DFT results

Calculations on amorphous Si35Te30Ge28Sb7 with r2SCAN (remark: a learned potential made the glass) yield a static dielectric constant of 19.1.

Calculations on amorphous HfO2–Al2O3–MgO (75.7 mol% HfO2, 8.1 mol% Al2O3, 16.2 mol% MgO) with r2SCAN (remark: a learned potential made the glass) yield a static dielectric constant of 16.0.

With r2SCAN, we obtain for amorphous GeO2–ZnO–HfO2 (52 mol% GeO2, 30 mol% ZnO, 18 mol% HfO2) (remark: a learned potential made the glass) a static dielectric constant of 11.1.

Calculations on amorphous Ge32Te68 with r2SCAN (remark: a learned potential made the glass) yield a static dielectric constant of 28.5.

With r2SCAN, we obtain for amorphous HfO2–SiO2–Al2O3–MgO (57.1 mol% HfO2, 25.4 mol% SiO2, 5.8 mol% Al2O3, 11.6 mol% MgO) (remark: a learned potential made the glass) a static dielectric constant of 12.3.

With r2SCAN, we obtain for amorphous SiO2-P2O5-La2O3 (molar ratio 87.6:6.7:5.6) (remark: a learned potential made the glass) a static dielectric constant of 5.27.

Calculations on amorphous SnO2–In2O3–Al2O3–ZnO (39.5 mol% SnO2, 19 mol% In2O3, 17 mol% Al2O3, 24.5 mol% ZnO) with r2SCAN (remark: a learned potential made the glass) yield a static dielectric constant of 13.7.

With r2SCAN, we obtain for amorphous Si46Zr24Al23Ti7 oxide (remark: a learned potential made the glass) a static dielectric constant of 8.52.

Calculations on amorphous Si0.54Al0.46O1.49N0.18 with r2SCAN (remark: a learned potential made the glass) yield a static dielectric constant of 6.16.

Calculations on amorphous ZnO-MgO-Ga2O3 (molar ratio 83.8:11.5:4.7) with r2SCAN (remark: a learned potential made the glass) yield a static dielectric constant of 11.5.

Calculations on amorphous Si0.8B0.2O0.58N0.88 with r2SCAN (remark: a learned potential made the glass) yield a static dielectric constant of 6.38.

Calculations on amorphous Si0.6B0.4O0.79N0.67 with r2SCAN (remark: a learned potential made the glass) yield a static dielectric constant of 4.92.

Calculations on amorphous H24Si76 (2.285 g/cm3) with r2SCAN (remark: a learned potential made the glass) yield a static dielectric constant of 15.6.

Calculations on amorphous Ga2O3–SnO2–ZnO (25.8 mol% Ga2O3, 42.8 mol% SnO2, 31.4 mol% ZnO) with r2SCAN (remark: a learned potential made the glass) yield a static dielectric constant of 12.7.

Calculations on amorphous Hf0.37La0.31Al0.25Zr0.07O1.21N0.34 with r2SCAN (remark: a learned potential made the glass) yield a static dielectric constant of 20.1.

With r2SCAN, we obtain for amorphous Si21Sb20Te37Se22 (remark: a learned potential made the glass) a static dielectric constant of 13.7.

Calculations on amorphous Al2O3–SiO2–Li2O (47.6 mol% Al2O3, 38.7 mol% SiO2, 13.7 mol% Li2O) with r2SCAN (remark: a learned potential made the glass) yield a static dielectric constant of 7.49.

Calculations on amorphous Al40La38Hf22 oxide with r2SCAN (remark: a learned potential made the glass) yield a static dielectric constant of 17.0.

With r2SCAN, we obtain for amorphous B0.7H0.3 (2.133 g/cm3) (remark: a learned potential made the glass) a static dielectric constant of 10.7.

Calculations on amorphous Hf0.79Al0.21O1.7N0.13 with r2SCAN (remark: a learned potential made the glass) yield a static dielectric constant of 18.2.

Calculations on amorphous TiO2–Al2O3–HfO2–SiO2 (50 mol% TiO2, 16.3 mol% Al2O3, 17.4 mol% HfO2, 16.3 mol% SiO2) with r2SCAN (remark: a learned potential made the glass) yield a static dielectric constant of 15.6.

With r2SCAN, we obtain for amorphous B2O3–MgO–ZrO2 (42.9 mol% B2O3, 31.4 mol% MgO, 25.7 mol% ZrO2) (remark: a learned potential made the glass) a static dielectric constant of 8.54.

With r2SCAN, we obtain for amorphous Bi50Pb50 oxide (remark: a learned potential made the glass) a static dielectric constant of 19.5.

With r2SCAN, we obtain for amorphous SiO2–GeO2–Al2O3 (63.5 mol% SiO2, 32.3 mol% GeO2, 4.2 mol% Al2O3) (remark: a learned potential made the glass) a static dielectric constant of 4.71.

Calculations on amorphous SnO2-Ga2O3-In2O3 (20.6 mol% Ga2O3 and 8.4 mol% In2O3, balance SnO2) with r2SCAN (remark: a learned potential made the glass) yield a static dielectric constant of 12.9.

Calculations on amorphous B55Ca45 oxide with r2SCAN (remark: a learned potential made the glass) yield a static dielectric constant of 8.56.

Calculations on amorphous SiO2-Na2O-TiO2 (molar ratio 88.3:6.4:5.3) with r2SCAN (remark: a learned potential made the glass) yield a static dielectric constant of 4.49.

With r2SCAN, we obtain for amorphous SiO2–GeO2–B2O3–ZnO (58.4 mol% SiO2, 20.5 mol% GeO2, 8.1 mol% B2O3, 13 mol% ZnO) (remark: a learned potential made the glass) a static dielectric constant of 4.89.

With r2SCAN, we obtain for amorphous Y0.39Hf0.31Zr0.3O1.12N0.46 (remark: a learned potential made the glass) a static dielectric constant of 23.0.

With r2SCAN, we obtain for amorphous Hf0.65Al0.2Si0.15O0.76N0.76 (remark: a learned potential made the glass) a static dielectric constant of 19.6.

With r2SCAN, we obtain for amorphous B2O3–SiO2–BaO (46 mol% B2O3, 29.2 mol% SiO2, 24.8 mol% BaO) (remark: a learned potential made the glass) a static dielectric constant of 6.12.

Calculations on amorphous Si0.73B0.27O0.37N with r2SCAN (remark: a learned potential made the glass) yield a static dielectric constant of 6.77.